First-principles data

HSE06 on r²SCAN geometries gives a Zn atom (bonded to 5 O at 1.99 to 2.19 Å) (the higher in coupling of 2 such) in amorphous InGaZnO4 of low density (5.24 g/cm³) (defect-free, quenched sample 5) (remark: such values missed their lab check; a learned potential made the glass) a C_Q (e²qQ/h) of ⁶⁷Zn of 19.7 MHz.